Computed values

1. La6In2CO in Fm-3m: HSE12 density of electronic states g(E) within roughly 0.4 eV on either side of the Fermi level 0.362 states/eV per atom
2. Nb3W4Mo4, (100)-cut slab, about 14 Å thick, orientation given in the ordered crystal's axes, with cobalt in place of the outermost tungsten: HISS (remark: doubtful) work function 4.46 eV
3. KCuSe in P63/mmc, (11-20) face, film 8.2 angstroms in thickness: DFT-PBEsol ionization energy 3.92 eV
4. Sc2Sb in P4/nmm, (101) face, film 14.7 angstroms in thickness: DFT (r2SCAN) mean nearest-neighbour (NN) spacing 2.911 Å, height difference between the highest and lowest nuclei in the film 13.11 Å, minimum nearest-neighbour distance 2.774 Å
5. PdHgRh2O6 in Cmmm, P atom occupying an O lattice site (P_O) (2-fold site), sublattice concentration 1/18: DFT-PBEsol density of electronic states g(E) within roughly 0.4 eV on either side of the Fermi level 0.624 states/eV per atom
6. Zn3SeTe2 in Cc, (010) face, film 6.3 angstroms in thickness: DFT (LDA) ionization energy 5.38 eV
7. NbIr3 in Pm-3m, (311) surface, 4.7 Å film: BLYP work function 4.22 eV
8. rhombohedral BiFeO3 in R3c, P substituting for Fe, 1 in 6: vdW-DF-C09 (remark: doubtful: the moment doesn't fit the electron count, so bands are partly filled on this k-mesh) theoretical maximum gap around the Fermi energy 0.499 eV, theoretical ε(lowest unoccupied) − ε(highest occupied) 0.000 eV
9. Co2PtNi2 in C2/m: EAM (force field) V/N 11.5 Å^3/atom
10. In3Sn in I4/mmm: BEEF-vdW (remark: doubtful) density of electronic states g(E) within roughly 0.4 eV on either side of the Fermi level 0.407 states/eV per atom
11. BaCu2Te2 in Pnma, (010) face, film 4.4 angstroms in thickness: PET-OMAD-S (machine-learned potential) specific surface energy 0.40 J/m^2
12. germanium phosphide (GeP), free-standing 2D crystal: hybrid DFT (HSE06) ionization energy 6.09 eV
13. GaB2P3 in Imm2, (100) surface, 5.1 Å film: HISS theoretical E_g^dir 1.161 eV
14. Pb3ZnSTe3 in Amm2, (110) face, film 10.3 angstroms in thickness: HSEsol (remark: doubtful: it includes the strain energy of another functional's geometry) specific surface energy 0.38 J/m^2
15. TiWB2 in Pmc21, neutral Ti antisite on the W site (Ti_W), 32-atom supercell, elemental reference states: hybrid DFT (HSE06) (remark: doubtful: it includes the strain energy of another functional's geometry) defect formation energy -0.70 eV
16. ordered In0.625Al0.375As in R3m, S atom occupying an As lattice site (S_As) (site 3 of 8), sublattice concentration 1/24: DFT (r2SCAN) lattice constant a 4.207 Å, c-axis length 82.45 Å, average bond length at the dopant site (4 nearest neighbors) 2.578 Å, relative variation of the volume per atom 0.198 %